Calculated properties

According to r²SCAN, orthorhombic Mg2PdBi2 [Ibam, orthorhombic] has a wavelength at the reflectance minimum of 570 nm and a reflectivity at the bottom of the spectral dip of 29 %.

At the r²SCAN level, Cu2Zn3 [Fdd2] shows a wavelength at the reflectance minimum of 640 nm and a reflectivity at the bottom of the spectral dip of 66 %.

According to r²SCAN, tetragonal YMo2Fe2 [I4/mmm, tetragonal] has a wavelength at the reflectance minimum of 670 nm and a reflectivity at the bottom of the spectral dip of 53 %.

At the r²SCAN level, tetragonal K2Au [I4/mcm, tetragonal] shows a wavelength at the reflectance minimum of 480 nm and a reflectivity at the bottom of the spectral dip of 16 %.

According to r²SCAN, orthorhombic MoPt2 [Cmcm, orthorhombic] has a wavelength at the reflectance minimum of 650 nm and a reflectivity at the bottom of the spectral dip of 59 %.

According to r²SCAN, hexagonal La2Au3Al6 [P-62m, hexagonal] has a wavelength at the reflectance minimum of 690 nm and a reflectivity at the bottom of the spectral dip of 45 %.

According to r²SCAN, Sc6NS5 [C2/m] has a wavelength at the reflectance minimum of 420 nm and a reflectivity at the bottom of the spectral dip of 9 %.

At the r²SCAN+rVV10 level, monoclinic La6CP2S3 [C2/m, monoclinic] shows a wavelength at the reflectance minimum of 740 nm and a reflectivity at the bottom of the spectral dip of 15 %.

At the r²SCAN+rVV10 level, orthorhombic Sr2BiS4 [Pbam, orthorhombic] shows a wavelength at the reflectance minimum of 620 nm and a reflectivity at the bottom of the spectral dip of 12 %.

At the r²SCAN level, YIrPdGe2 [I-4m2] shows a wavelength at the reflectance minimum of 390 nm and a reflectivity at the bottom of the spectral dip of 35 %.

According to r²SCAN, rhombohedral InZrS2 [R3m, rhombohedral] has a wavelength at the reflectance minimum of 630 nm and a reflectivity at the bottom of the spectral dip of 15 %.

At the r²SCAN level, tetragonal NbV2Mo [P4/mmm, tetragonal] shows a wavelength at the reflectance minimum of 420 nm and a reflectivity at the bottom of the spectral dip of 55 %.

According to r²SCAN, rhombohedral SrCa2YAu4 [R-3m, rhombohedral] has a wavelength at the reflectance minimum of 500 nm and a reflectivity at the bottom of the spectral dip of 26 %.

According to r²SCAN, orthorhombic Ho2ReC2 [Pnma, orthorhombic] has a wavelength at the reflectance minimum of 480 nm and a reflectivity at the bottom of the spectral dip of 40 %.

At the r²SCAN level, cubic NaYPd6O8 [Pm-3, cubic] shows a wavelength at the reflectance minimum of 550 nm and a reflectivity at the bottom of the spectral dip of 30 %.

At the r²SCAN level, tetragonal Ti3Fe2In [P4/mmm, tetragonal] shows a wavelength at the reflectance minimum of 440 nm and a reflectivity at the bottom of the spectral dip of 47 %.

According to r²SCAN, SmZn [Pm-3m] has a wavelength at the reflectance minimum of 400 nm and a reflectivity at the bottom of the spectral dip of 49 %.

According to r²SCAN, hexagonal Zr3Ni2IrZn3 [P-62m, hexagonal] has a wavelength at the reflectance minimum of 720 nm and a reflectivity at the bottom of the spectral dip of 39 %.

At the r²SCAN level, hexagonal BaPd3Au2 [P6/mmm, hexagonal] shows a wavelength at the reflectance minimum of 540 nm and a reflectivity at the bottom of the spectral dip of 50 %.

According to r²SCAN, tetragonal Sr2NiSbN [P4/mmm, tetragonal] has a wavelength at the reflectance minimum of 430 nm and a reflectivity at the bottom of the spectral dip of 33 %.

According to r²SCAN, tetragonal Y2MgIn [P4/mmm, tetragonal] has a wavelength at the reflectance minimum of 420 nm and a reflectivity at the bottom of the spectral dip of 50 %.

At the r²SCAN level, rhombohedral YMg2Au4Ga [R-3m, rhombohedral] shows a wavelength at the reflectance minimum of 670 nm and a reflectivity at the bottom of the spectral dip of 65 %.

According to r²SCAN, cubic TiFeZn4 [F-43m, cubic] has a wavelength at the reflectance minimum of 410 nm and a reflectivity at the bottom of the spectral dip of 39 %.

According to r²SCAN, Ti6TaMo2 [C2/m] has a wavelength at the reflectance minimum of 400 nm and a reflectivity at the bottom of the spectral dip of 50 %.